First-principles data

[r2SCAN+rVV10] free-standing (011) slab of polar orthorhombic (Pca21) Hf0.5Zr0.5O2 with 12 cation layers, P ∥ c, alternating Hf/Zr planes, unpassivated (remark: not checked against measurements; it may have no barrier to the lower form; only metastable): mean cation Bader charge in cation layer 1 (counted from the polarization's positive face) = 2.57 e, mean cation Bader charge in cation layer 2 (counted from the polarization's positive face) = 2.64 e, mean cation Bader charge in cation layer 3 (counted from the polarization's positive face) = 2.67 e, mean cation Bader charge in cation layer 4 (counted from the polarization's positive face) = 2.67 e, mean cation Bader charge in cation layer 5 (counted from the polarization's positive face) = 2.67 e, mean cation Bader charge in cation layer 6 (counted from the polarization's positive face) = 2.67 e